DFT results

Crystal & Space group & Case & Method & Remark & Result \\
\hline
LaRhAl2 & Cmcm & - & PBEsol & - & K$_{0}$ 84 GPa \\
W2S3Se & Pc & - & PBEsol & - & theoretical direct gap E$_{g}$,dir 1.637 eV \\
Ti2Rh & Cmcm & (001) surface, 10.9 Å film & r2SCAN+D3(BJ)-ATM & - & WF 4.4 eV \\
InY$_{3}$N$_{2}$ & P6$_{3}$/mmc, No. 194 & hafnium on the yttrium site (6-fold site), 1 out of 18 & PBEsol & - & lattice constant a 3.451 Å; lattice parameter c 21.17 Å; ⟨d$_{NN}$⟩ (dopant site, 6-fold coordination) 2.338 Å; relative change in mean atomic volume -1.447 % \\
Zn$_{6}$Ag$_{5}$La$_{3}$ & C2/m, No. 12 & neutral zinc vacancy (6-fold site), 28-atom supercell, referenced to the pure elements & r2SCAN+D3(BJ)-ATM & doubtful: it includes the strain energy of another functional's geometry & defect formation energy 0.9 eV \\
CsRbNbI6 & F-43m & - & WC & - & density of states N(E) averaged over approximately E$_{F}$ ± 0.4 eV 0.725 states/eV per atom \\
TeO$_{3}$ & - & freestanding sheet & r2SCAN & - & lattice constant a 5.171 Å; vertical distance between the top and bottom atoms 2.167 Å \\
PtSn$_{4}$S$_{9}$Se & Cm, No. 8 & freestanding sheet, 1L nanosheet & rVV10 & - & cleaving energy 0.4 J/m2 \\
beta-Sr$_{2}$SiO$_{4}$ & - & silver on the strontium site (8-fold site), 1 out of 8 & revM06 & - & theoretical gap between the highest occupied and lowest unoccupied levels 3.764 eV; total spin moment per cell 1 μB; maximum site-projected spin moment 0.512 μB \\
Mo$_{5}$Ta$_{7}$W$_{4}$ & P$\bar{4}$3m, No. 215 & - & MS2 & doubtful & real refractive index (193 nm) 1.188 \\
(010) VLiRb$_{2}$S$_{4}$ surface & Fddd, No. 70 & 13.0 Å slab & HISS & - & ionization energy 6.0 eV \\
Ba2NbN3 & C2/c & (001) surface, 13.1 Å film & HSE06 & - & mean NN distance 2.174 Å; separation of the film's two opposite outermost atomic planes 11.60 Å; smallest interatomic separation 1.849 Å \\
(110) Ga$_{2}$MnO$_{4}$ surface & C2/m, No. 12 & 8.6 Å slab & HSE06 & not the ground state & theoretical bandgap 2.2 eV \\
AlCu$_{2}$AuS$_{4}$ & I$\bar{4}$2m, No. 121 & - & PBEsol+DMFT & - & largest screened d-shell local moment in the paramagnetic phase 0.020 μB; largest equal-time local magnetic moment of any d shell 0.414 μB \\
(100) Cu$_{2}$AuMg surface & I4/mmm, No. 139 & 3.9 Å slab & r2SCAN & - & mean NN distance 2.552 Å; separation of the film's two opposite outermost atomic planes 2.447 Å; smallest interatomic separation 2.478 Å \\
CaAu2AgZn2 & P-3m1 & (10-10) surface, 7.7 Å film & HSE12s & - & theoretical bandgap 0.0 eV \\
CsSnSb & P63mc & Bi substituting for Sb, 1 in 8 & HSE06 & - & theoretical largest E$_{g}$ near the Fermi energy 0.473 eV; theoretical gap between the highest occupied and lowest unoccupied levels 0.473 eV \\
MgNbCo2 & - & (110) film, about 11 Å thick, with Ga for the outermost Mg & PBEsol & - & mean NN distance 2.481 Å; vertical distance between the top and bottom atoms 8.537 Å; d$_{NN}$ between a substituted site and the rest of the film 2.560 Å \\
Pd$_{2}$AsTe & P$\bar{6}$m2, No. 187 & - & WC & doubtful: it includes the strain energy of another functional's geometry & formation enthalpy -0.3 eV/atom \\
CsCl-type TmCd & Pm-3m & (110) surface, 5.2 Å film & LDA & - & WF 3.3 eV \\
Sr2Ca4La & P3m1 & (11-20) surface, 9.7 Å film & r2SCAN & - & mean NN distance 3.840 Å; separation of the film's two opposite outermost atomic planes 8.791 Å; smallest interatomic separation 3.298 Å \\
W4Mo3 & C2/m & (001) surface, 5.2 Å film & r2SCAN & - & surface formation energy 4.0 J/m2 \\
ZnCd$_{2}$Se$_{3}$ & P31m, No. 157 & tellurium on the selenium site (next to 3 Cd and 1 Zn), 1 out of 18 & r2SCAN & - & substitution energy E$_{sub}$ 0.7 eV \\
(10$\bar{1}$0) Mg$_{2}$BaLi$_{2}$Si$_{2}$ surface & R$\bar{3}$m, No. 166 & 5.2 Å slab & PBEsol & - & density of states N(E) averaged over approximately E$_{F}$ ± 0.2 eV 0.394 states/eV per atom \\
Ni$_{2}$LiSi & Fm$\bar{3}$m, No. 225 & - & HSE06 & - & density of states N(E) averaged over approximately E$_{F}$ ± 0.4 eV 0.427 states/eV per atom \\
Al$_{3}$PtCo$_{2}$Zr$_{3}$ & P$\bar{6}$2m, No. 189 & - & PBEsol & - & density of states N(E) averaged over approximately E$_{F}$ ± 0.2 eV 0.583 states/eV per atom; G$_{Hill}$ 64.46 GPa; VRH Young's modulus 170.3 GPa; elastic constant C$_{11}$ 244.5 GPa; elastic constant C$_{12}$ 92.44 GPa; elastic constant C$_{13}$ 141.2 GPa \\
IrTiO$_{4}$ & I4$_{1}$md, No. 109 & - & PBEsol & - & G$_{Hill}$ 85.95 GPa; VRH Young's modulus 232.2 GPa; elastic constant C$_{11}$ 495.1 GPa; elastic constant C$_{12}$ 50.25 GPa; elastic constant C$_{13}$ 228.0 GPa; elastic constant C$_{33}$ 334.6 GPa \\
6H-SiC & - & cadmium on the silicon site (site 3 of 3), 1 out of 24 & r2SCAN+D3(BJ) & doubtful: the moment doesn't fit the electron count, so bands are partly filled on this k-mesh & total spin moment per cell 0.875 μB; maximum site-projected spin moment 0.161 μB \\
AlPtRuMo$_{5}$ & Pmm2, No. 25 & - & r2SCAN & - & lattice constant a 4.919 Å; unit cell dimension b 4.950 Å; lattice parameter c 4.962 Å \\
H4CrO2Cl2 & C2/m & S substituting for O, 1 in 6 & DD-RSH-CAM & not the ground state & theoretical largest E$_{g}$ near the Fermi energy 6.708 eV; theoretical gap between the highest occupied and lowest unoccupied levels 6.708 eV; total spin moment per cell 12 μB; maximum site-projected spin moment 3.764 μB \\
Ag2SnTiS4 & Pmn21 & - & PET-OMat-S (machine-learned potential) & - & G$_{Hill}$ 8.36 GPa; VRH Young's modulus 23.39 GPa; VRH Poisson's ratio 0.399; longitudinal wave speed c$_{L}$ in a polycrystal 3.405 km s⁻¹; v$_{t}$ (polycrystal) 1.398 km s⁻¹; elastic Debye temperature θ$_{D}$ 161.6 K \\
Ga3NAsSb & Imm2 & (010) surface, 3.9 Å film & PBEsol & doubtful & WF 4.1 eV \\